Simulation summary

We ran ωB97X-D3(BJ) on gaseous GaMe2(GeH3)⁻ (doublet, anion of: (germyl)dimethylgallium) and found that its Ga-C distance (center to ligand) is 2.031 Å, its Ga-Ge distance is 2.481 Å, its C-Ga-C angle is 111 degrees, its smallest C-Ga-Ge angle is 109 degrees and its largest C-Ga-Ge angle is 110 degrees.
We ran ωB97X-D3(BJ) on gaseous Ga(vinyl)3 (name: trivinylgallium) and found that its Ga-C distance (center to ligand) is 1.952 Å and its C-Ga-C angle is 120 degrees.
We ran PBE0-D3(BJ) on gaseous GaMe2(SiMe3) and found that its Ga-C distance (centre to ligand) is 1.972 Å, its Ga-Si distance (centre to ligand) is 2.415 Å, its intrinsic atomic orbital charge on the central Ga is 0.64 e and its Bader charge on the central Ga is 0.95 e.
We ran ωB97X-D3(BJ) on gaseous GaMe(NHtBu) (name: (tert-butylamido)(methyl)gallium) and found that its Ga-C distance (center to ligand) is 1.995 Å, its Ga-N distance is 1.837 Å and its C-Ga-N angle is 115 degrees.